DFT results

trilayer nickelate La438 / PBEsol (remark: doubtful; without LO-TO splitting) / highest optical phonon frequency at Γ: 507 cm^-1
InS3Si in P-31m, -0.5% equibiaxial strain in (0001) / vdW-DF3-opt2 (remark: without LO-TO splitting) / highest optical phonon frequency at Γ: 566 cm^-1